| formula | system | theory | remark | result |
|---|---|---|---|---|
| HBr/α-cristobalite SiO2(101) with 4.9 NH2 nm⁻² | coverage 0.61 per nm², intact | r2SCAN+rVV10 | the surface is metastable, as it has a lower form; at best metastable, as a reacted form is lower in r2SCAN+rVV10 | length of the shortest Br-H···O H-bond, measured from the adsorbate H atom to the acceptor 1.87 Å; largest change in Br-H bond length on adsorption 0.031 Å |
| SiMe3(NHSiMe3) adsorbed on fluorinated anatase TiO2(101), with 5.2 terminal F and 5.2 bridging F per nm² | coverage 0.86 per nm², intact | r2SCAN+rVV10 | the gap nearly closes, so it's sensitive to the cell and method | length of the shortest N-H···F H-bond, measured from the adsorbate H atom to the acceptor 2.02 Å; largest change in Si-N bond length on adsorption 0.013 Å |
| HNMe2 adsorbed on AlN(0001), with OH on three in four of the top Al atoms and H2O on the rest | coverage 1.00 per nm², intact | r2SCAN+rVV10 | the slab has an unscreened polarization field; the surface is metastable, as it has a lower form; at best metastable, as a reacted form is lower in r2SCAN+rVV10 | shortest O-H···N hydrogen bond length, from surface H to acceptor N 1.70 Å |